Within r2SCAN meta-GGA, lanthanum formate in No. 160 is found to have a refractive indices for light polarised (across c) of 1.711 and a refractive indices for light polarised (along c) of 1.693. Cd2Zn2TeSe3 in C2 was studied in r2SCAN meta-GGA, where its refractive indices for light polarised (along a) equals 2.602, its refractive indices for light polarised (along b) equals 2.622 and its refractive indices for light polarised (at θ = 1° from z and φ = 0° from x) equals 2.632. Within r²SCAN and r²SCAN+rVV10, Ag3(PF6)F2 in C222 is found to have a refractive indices for light polarised (along a) of 1.583, a refractive indices for light polarised (along b) of 1.574 and a refractive indices for light polarised (along c) of 1.594. InGaS3 in No. 169 was studied in r2SCAN meta-GGA, where its refractive indices for light polarised (across c) equals 2.318 and its refractive indices for light polarised (along c) equals 2.353.